DFT results

- Al₁₃La₁₆ (space group P6̄2m): r2SCAN meta-GGA ΔEf -0.42 eV per atom
- Sr2O(CN2) (space group Pnma): HSE06 hybrid DFT calculated energy band gap 5.06 eV
- Sc₅Te₄ (110) (space group I4/m): r2SCAN meta-GGA surface energy 0.36 J m⁻²
- BFe₄Y (space group P6/mmm): r2SCAN meta-GGA rigidity modulus 88 GPa, E 221 GPa
- InNaTe₂ (space group I4/mcm): r²SCAN+rVV10 ΔEf -0.73 eV per atom
- Hf2Se3 (space group C2/m): r2SCAN meta-GGA mean atomic volume 22.5 Å³/atom
- N₂WZr (space group Pnma): r2SCAN meta-GGA bulk modulus B0 302 GPa
- ordered Hf₀.₈₇₅Zr₀.₁₂₅O₂ (space group P1): G0W0 with the Bethe-Salpeter equation (from r²SCAN) calculated optical band gap (G0W0-BSE) 5.63 eV, calculated electron–hole binding energy counted in the optical gap E_opt 0.75 eV
- AlTa3O9 (space group P-6c2): r2SCAN meta-GGA net magnetization 0.00 μB/atom
- Cl₄MgNa₂ (111) (space group Pbam): r2SCAN meta-GGA surface energy 0.26 J m⁻²
- Mg₂Te₃Zn (space group Cmc2₁): the Wannier-Mott model (on r²SCAN's masses and permittivity) (remark: by the Wannier-Mott model) calculated electron–hole binding energy counted in the optical gap E_opt 0.05 eV
- stannite CdCu₂GeSe₄: r2SCAN meta-GGA mean atomic volume 23.1 Å³/atom
- Heusler Co₂SiTi: r2SCAN meta-GGA crystal density 6.90 g/cm^3, decomposition energy (negative if stable) -98 meV atom⁻¹, crystal binding energy relative to isolated atoms 5.39 eV per atom, density of states at the Fermi energy 0.20 per eV per atom
- MgNi₂Sc₆ (space group Immm): r2SCAN meta-GGA net magnetization 0.00 μB/atom
- BeZnSi2P4 (space group I-42m), (102) surface: r2SCAN meta-GGA ionisation energy 5.68 eV
- CHf₄N₃ (space group P6₃/mmc): r2SCAN meta-GGA calculated energy band gap 0.00 eV